## Ti$_7$HfN$_8$ (Cmmm), neutral interstitial N ($\mathrm{N_{i}}$), 32-site supercell
DFT-PBEsol results
DOS within ~0.4 eV of E$_F$: 0.377 states/eV per atom

## NbTa$_2$ZrN$_4$ (P$\bar{6}$m2), neutral interstitial H ($\mathrm{H_{i}}$), relative to the pure elements, supercell of 32 atoms
vdW-DF-cx results
remark: doubtful: it includes the strain energy of another functional's geometry
formation energy E$_f$: 0.63 eV

## Pt$_4$HfSe$_{10}$ (P$\bar{3}$m1), neutral Se monovacancy ($\mathrm{V_{Se}}$) (site 1 of 5), 45-site supercell
r2SCAN+D3(BJ) results
mean radial displacement of the defect's first coordination shell (positive outward): -0.029 Å
maximum host-atom displacement Δr$_{max}$: 0.103 Å

## PtSe$_2$Br$_2$ (C2/m), 2D form, 2L
r2SCAN+D3(BJ) results
cleavage energy: 0.33 J m-2

## magnesium germanium diarsenide (I$\bar{4}$2d), In substitutional on Ge ($\mathrm{In_{Ge}}$), 1 out of 8
DFT-HSE06 results
remark: doubtful: it includes the strain energy of another functional's geometry
ΔE$_{sub}$: 0.67 eV

## zircon-type CrLuO$_4$
DFT-HSE06 results
remark: doubtful
calculated bandgap energy: 1.30 eV

## RhLa$_2$CaBa (P4/mmm)
WC results
DOS within ~0.4 eV of E$_F$: 1.094 states/eV per atom

## MoW$_3$N$_4$ (Pmn2$_1$)
DFT-PBEsol results
volume: 10.0 Å^3/atom

## In$_7$P$_4$As$_3$ (R3m)
optB86b-vdW results
calculated HOMO-LUMO gap: 0.000 eV

## La$_8$SiBi$_5$ (I$\bar{4}$), neutral interstitial He ($\mathrm{He_{i}}$), 28-site supercell
DFT-PBEsol results
DOS within ~0.4 eV of E$_F$: 0.841 states/eV per atom

## Pu4O4ICl3 (I4mm)
SevenNet-0 (machine-learned potential) results
ΔE$_f$: -2.71 eV/atom

## α-cristobalite silicon(IV) oxide (P4$_1$2$_1$2)
DFT-r2SCAN results
optical transition energy (median): 14.33 eV

## Pb$_4$O$_2$SBr$_2$ (C2/m), 2D form, 1-layer
DFT-HSE06 results
calculated bandgap energy: 2.50 eV

## BiSb3Te6 (Imm2), (100) surface, 4.3 Å film
r2SCAN+SOC results
remark: doubtful
DOS within ~0.2 eV of E$_F$: 0.316 states/eV per atom

## LaCa, thin (110)-oriented layer, parent-cubic {100} orientation, thickness of about 10 Å, with replacement of the outermost calcium by barium
DFT-PBEsol results
average nearest-neighbor distance: 3.516 Å
vertical distance between the top and bottom atoms: 9.322 Å
nearest-neighbour distance from a substitution site to the rest of the slab: 3.816 Å

## HfNi$_2$Ge$_2$ (I4/mmm), (100) slab, 3.8 Å thin film
DFT-HSE06 results
electron work function: 4.53 eV

## Bi$_2$Sc$_2$Sr$_2$S (I4/mmm), neutral S monovacancy ($\mathrm{V_{S}}$), 35-site supercell
DFT-r2SCAN results
mean radial displacement of the defect's first coordination shell (positive outward): -0.147 Å
maximum host-atom displacement Δr$_{max}$: 0.148 Å

## Sn$_3$La$_3$Ca$_2$ (P6$_3$/mcm), neutral interstitial H ($\mathrm{H_{i}}$), 32-site supercell
vdW-DF-cx results
DOS within ~0.4 eV of E$_F$: 0.506 states/eV per atom

## Bi$_2$CuKS$_4$ (P2$_1$), Ag substitutional on K ($\mathrm{Ag_{K}}$), 1 out of 4
PBEsol+D3(BJ) results
calculated largest gap near E$_F$: 0.595 eV
calculated HOMO-LUMO gap: 0.595 eV

## diindium sulfide (R$\bar{3}$m)
DFT-r2SCAN results
DOS within ~0.4 eV of E$_F$: 0.311 states/eV per atom

## InHgPSe (R3m), (11$\bar{2}$0) slab, 10.5 Å thin film
DFT-PBEsol results
calculated minimum direct band gap: 0.769 eV

## PtCaGe (P31m), As substitutional on Ge ($\mathrm{As_{Ge}}$), 1 out of 9
DFT-PBEsol results
DOS within ~0.4 eV of E$_F$: 0.447 states/eV per atom

## Co$_8$V$_5$ (R$\bar{3}$m)
PBEsol+DMFT results
calculated bandgap energy: 0.00 eV

## aluminum orthoarsenate (Cmmm)
HSE12 results
calculated bandgap energy: 4.15 eV